Simulation summary

W7Ti2 (space group P-3m1, No. 164) | MS0 | electronic density of states near the Fermi level (within about 0.2 eV): 0.727 states/eV per atom
Au2Ag2Ga (space group C2/c) | DFT (PBEsol) | electronic density of states near the Fermi level (within about 0.2 eV): 0.320 states/eV per atom
PbGe9 (space group I-4m2, No. 119), (100) plane strained biaxially by +1% | r2SCAN meta-GGA | electronic density of states near the Fermi level (within about 0.2 eV): 0.055 states/eV per atom | E_strain: 1.702 meV atom⁻¹ | mean in-plane stress σ_∥ (positive = tensile): 1.232 GPa
Ta2MoSe2Te4 (space group P3m1) | r2SCAN-L | electronic density of states near the Fermi level (within about 0.2 eV): 0.691 states/eV per atom
HfSc3N4 (space group Cmmm, No. 65), uniaxial [001] strain of -2% | DFT (PBEsol) | electronic density of states near the Fermi level (within about 0.2 eV): 0.138 states/eV per atom | E_strain: 6.396 meV atom⁻¹ | uniaxial normal stress (compression negative): -8.963 GPa
Nb6TaZr (space group Amm2, No. 38) | HSE06 hybrid DFT | electronic density of states near the Fermi level (within about 0.2 eV): 1.102 states/eV per atom
Ta2Ir (space group I4/mmm), +2% uniaxial strain along [001], other dimensions held | MN12-L | electronic density of states near the Fermi level (within about 0.2 eV): 0.922 states/eV per atom | average v_F: 3.917 10⁵ m/s
IrRuMoO6 (space group P3m1, No. 156), -3.6% biaxial strain parallel to (0001), zero out-of-plane strain | DFT (PBEsol) | electronic density of states near the Fermi level (within about 0.2 eV): 0.407 states/eV per atom | spin polarisation in the vicinity of the Fermi level: -29.78 % | maximum atom-resolved spin moment: 0.979 μ_B | E_strain: 61.26 meV atom⁻¹ | mean in-plane stress σ_∥ (positive = tensile): -29.47 GPa
TaPt2SSe5 (space group P3m1) | BEEF-vdW (remark: doubtful: it relaxed to a cell whose proportions differ from the given one's by over 8%) | electronic density of states near the Fermi level (within about 0.2 eV): 0.242 states/eV per atom
Ag5Si (space group Amm2, No. 38), uniaxial [100] strain of +3% | DFT-LDA | electronic density of states near the Fermi level (within about 0.2 eV): 0.305 states/eV per atom
Cd3Zn2Se3Te2 (space group R3m), at 4 GPa | DFT (PBEsol) | electronic density of states near the Fermi level (within about 0.2 eV): 0.275 states/eV per atom
RuCr7 (space group I4/mmm, No. 139) | optB86b-vdW+SOC (remark: doubtful: a missing or small moment may come from starting with too little spin, or none) | electronic density of states near the Fermi level (within about 0.2 eV): 1.337 states/eV per atom | maximum atom-resolved spin moment: 0.001 μ_B
Pt2Te (space group P63/mmc, No. 194) | r2SCAN meta-GGA | electronic density of states near the Fermi level (within about 0.2 eV): 0.455 states/eV per atom | G_Hill: 47.36 GPa | modulus of elasticity (Hill average): 129.5 GPa | elastic constant C11: 213.8 GPa | elastic constant C12: 134.2 GPa | elastic constant C13: 137.6 GPa
ReV2S6 (space group Cm, No. 8), uniaxial [010] strain of -1.5% | DFT-LDA | electronic density of states near the Fermi level (within about 0.2 eV): 0.431 states/eV per atom
NiMnGe (space group P63/mmc, No. 194) | DFT-LDA | electronic density of states near the Fermi level (within about 0.2 eV): 0.647 states/eV per atom | spin polarisation in the vicinity of the Fermi level: -11.26 % | maximum atom-resolved spin moment: 2.312 μ_B | magnetocrystalline anisotropy energy (positive for an easy axis): 0.021 meV atom⁻¹ | magnetocrystalline anisotropy energy density (positive for an easy axis): 0.298 MJ/m³ | orbital magnetic moment μ_L of the most magnetic species: 0.016 μ_B
Al4TlRh5 (space group P4/mmm, No. 123) | r2SCAN+SOC | electronic density of states near the Fermi level (within about 0.2 eV): 0.260 states/eV per atom
Zn6AuRuSr2 (space group C2/m, No. 12) | HSE12s (remark: doubtful) | electronic density of states near the Fermi level (within about 0.2 eV): 0.303 states/eV per atom
PdHF6 (space group C2/m, No. 12), (001) plane strained biaxially by -0.75% | SG4 (remark: doubtful: the average over energy may be far from the value at the Fermi level itself, and can even change the other way) | electronic density of states near the Fermi level (within about 0.2 eV): 0.743 states/eV per atom
MnFe5GeGa (space group Amm2, No. 38), uniaxial [010] strain of +1.5% | r2SCAN-L | electronic density of states near the Fermi level (within about 0.2 eV): 0.733 states/eV per atom | spin polarisation in the vicinity of the Fermi level: 6.67 % | maximum atom-resolved spin moment: 2.333 μ_B
Pt3C (space group P6322) | r2SCAN meta-GGA | electronic density of states near the Fermi level (within about 0.2 eV): 0.526 states/eV per atom
Y3Pd2Cd (space group P4/mmm) | r2SCAN+rVV10 | electronic density of states near the Fermi level (within about 0.2 eV): 0.609 states/eV per atom
AgSe (space group I4/m, No. 87), +2.4% strain along [001], no Poisson relaxation | r2SCAN meta-GGA | electronic density of states near the Fermi level (within about 0.2 eV): 0.355 states/eV per atom | E_strain: 5.370 meV atom⁻¹ | uniaxial normal stress (compression negative): 2.875 GPa
D022 Al3V (space group I4/mmm, No. 139), under +1.2% shear between [100] and [001] | r2SCAN-L | electronic density of states near the Fermi level (within about 0.2 eV): 0.232 states/eV per atom | average v_F: 1.985 10⁵ m/s | E_strain: 0.668 meV atom⁻¹ | shear component of the stress tensor: 1.383 GPa
Cu3Au5 (space group I4mm, No. 107) | r2SCAN+D3(BJ)-ATM | electronic density of states near the Fermi level (within about 0.2 eV): 0.259 states/eV per atom
NiPt4Co5 (space group Pmmm, No. 47) | HSEsol | electronic density of states near the Fermi level (within about 0.2 eV): 0.443 states/eV per atom | spin polarisation in the vicinity of the Fermi level: -46.48 % | maximum atom-resolved spin moment: 2.315 μ_B
Zn3Cu4 (space group Immm, No. 71), pressure: 5 GPa | r2SCAN meta-GGA | electronic density of states near the Fermi level (within about 0.2 eV): 0.252 states/eV per atom
Cr3HfC2N2 (space group R-3m, No. 166) | PBEsol+SOC (remark: not the ground state) | electronic density of states near the Fermi level (within about 0.2 eV): 0.847 states/eV per atom | maximum atom-resolved spin moment: 2.285 μ_B | highest atom-resolved orbital moment m_L in absolute value: 0.034 μ_B
GaZnCd4N2 (space group P-6m2, No. 187), in the Co4ZnGaN2 lattice | HSE06 hybrid DFT | electronic density of states near the Fermi level (within about 0.2 eV): 0.297 states/eV per atom
MoCrO6 (space group P4/mmm, No. 123), in the WMoO6 lattice | DFT (PBEsol) | electronic density of states near the Fermi level (within about 0.2 eV): 0.487 states/eV per atom | spin polarisation in the vicinity of the Fermi level: -37.28 % | maximum atom-resolved spin moment: 0.279 μ_B
Pt2TiS2Se4 (space group P3m1, No. 156), pressure: 1 GPa | GFN1-xTB (tight binding) (remark: doubtful: it relaxed to a cell whose proportions differ from the given one's by over 8%) | electronic density of states near the Fermi level (within about 0.2 eV): 1.181 states/eV per atom
Sn3In5 (space group P4/mmm, No. 123) | r2SCAN meta-GGA (remark: doubtful) | electronic density of states near the Fermi level (within about 0.2 eV): 0.412 states/eV per atom
MoP2 (space group Cmc21, No. 36), +1.6% biaxial strain parallel to (001), zero out-of-plane strain | SG4 | electronic density of states near the Fermi level (within about 0.2 eV): 0.178 states/eV per atom | E_strain: 10.43 meV atom⁻¹ | mean in-plane stress σ_∥ (positive = tensile): 7.275 GPa